DFT results

## Sc3Sn3Si2 (P-62m, hexagonal)
MS2 results
remark: doubtful: it includes the strain energy of another functional's geometry
energy of mixing from Sc3Si5 and Sc3Sn5 in the P-62m structure: 20.91 meV/atom

## Sc3Sn2Si3 (P-62m, hexagonal)
PET-OMAD-S (machine-learned potential) results
remark: doubtful: the cell and its end members may not have kept one structure
energy of mixing from Sc3Si5 and Sc3Sn5 in the P-62m structure: 100.1 meV/atom